Calculated properties

Crystal  Symmetry  System  Method  Remark  Effective mass of electrons [m₀]  experiment
In<sub>2</sub>PAs  Ima2, #46  -  r2SCAN  -  0.04  -
orthorhombic caesium lead bromide  -  -  PBEsol  doubtful: the result may have an error that comes from the set-up or the analysis  0.60  -
indium trifluoride  Pm-3m, #221  -  r2SCAN  -  0.43  -
B<sub>3</sub>NPAs  P3m1, #156  -  PBE  doubtful: the gap is so narrow that the bands may be inverted  0.31  -
hafnium(IV) oxide  Pbcn, #60  -  optB88-vdW  -  1.03  -
Li<sub>2</sub>FCl  P4/mmm, #123  -  MS2  -  0.54  -
copper gallium aluminum oxide (Cu<sub>2</sub>GaAlO<sub>4</sub>)  P2/m, #10  under 10 GPa pressure  PBE+D3  -  0.56  -
zirconium titanium oxide (ZrTi<sub>3</sub>O<sub>8</sub>)  C222, #21  -  r2SCAN  -  0.71  -
MgZnGeO<sub>4</sub>  I2<sub>1</sub>2<sub>1</sub>2<sub>1</sub>, #24  -  PBEsol+D3  -  0.30  -
Sn<sub>7</sub>GeO<sub>8</sub>  Cm, #8  -  rev-vdW-DF2  -  0.34  -
lead hafnium titanium oxide (Pb<sub>2</sub>HfTiO<sub>6</sub>)  P4mm, #99  -  LDA  doubtful  0.98  -
SnSiO<sub>4</sub>  P2, #3  -  PBE+D3(BJ)  -  0.45  -
InGaO3  Cm  -  LDA  -  0.18  -
rutile (titanium(IV) oxide)  -  -  PW91  doubtful  0.88  TiO2 (anatase, I41/amd): electron mass 1 m_e (approximate)
HfZrSiO<sub>6</sub>  P3m1, #156  -  PBE  -  1.49  -
Si2GeO6  C2  +3.6% biaxial strain in the (001) plane, other dimensions held  PBEsol  -  0.54  -
chalcostibite CuSbS2  Pnma  +1.6% biaxial strain in the (001) plane, other dimensions held  PBE+D3(BJ)  -  0.43  -
InGa3Al2N6  Cm  -  WC  -  0.20  -
lithium silver chloride (LiAg<sub>3</sub>Cl<sub>4</sub>)  C2/m, #12  +1.5% (001) biaxial strain  PBE  -  0.31  -
magnesium cadmium zinc oxide (MgCdZn<sub>2</sub>O<sub>4</sub>)  P3m1, #156  P3m1 site ordering, fraction of unlike pairs = 30%  PBE  -  0.15  -
sodium tantalum niobium oxide (Na<sub>2</sub>TaNbO<sub>6</sub>)  R3, #146  -  PBE  -  0.66  -
GeSiO<sub>4</sub>  P321, #150  under 3 GPa pressure  BLYP  -  0.57  -
BaPbHf2O6  Pmm2  -  LAK  -  0.89  -
3R-ScAgO<sub>2</sub>  -  -  PBE  -  0.56  -
potassium sodium chloride (K<sub>2</sub>NaCl<sub>3</sub>)  I4/mmm, #139  -  WC  -  0.44  -
scandium orthotantalate  P-4m2, #115  under 2.5 GPa pressure  PBE  doubtful  0.67  -
lead zirconium tin oxide (Pb<sub>3</sub>ZrSn<sub>2</sub>O<sub>9</sub>)  Cmmm, #65  -  PBEsol  -  0.31  -
indium gallium aluminum nitride (In<sub>2</sub>Ga<sub>2</sub>AlN<sub>5</sub>)  C222, #21  -  PBE  -  0.10  -
CdMg3Te4  Cm  -  LDA  -  0.14  -
scandium gallium aluminum nitride (ScGaAlN<sub>3</sub>)  I4mm, #107  -1% (001) biaxial strain  PBE  doubtful  0.25  -
InAlN2  P3m1  +3% uniaxial strain along [0001]  LDA  -  0.12  -
Hf<sub>2</sub>GeSiO<sub>8</sub>  Imm2, #44  -  revTPSS  -  0.38  -